At the PBEsol level, Zn5SeTe4 in R3m (remark: doubtful) shows a static εr of 11.6.